## Li<sub>2</sub>CaSn<sub>2</sub>Te<sub>4</sub> (#166)
DD-RSH-CAM with spin-orbit coupling results
calculated bandgap difference (lowest direct − fundamental, DD-RSH-CAM): 0.00 eV

## Li<sub>3</sub>AlP<sub>2</sub> (#64)
DD-RSH-CAM results
calculated bandgap difference (lowest direct − fundamental, DD-RSH-CAM): 0.00 eV